Simulation summary

At the PET-OMAD-S (machine-learned potential) level, ordered Ba0.25Sr0.75Te [Pm-3m, cubic] shows a bulk modulus B of 34 GPa.
According to GGA-PBEsol, the Ta-Au compound Ta3Au [Fm-3m, cubic] has a bulk modulus B of 216 GPa.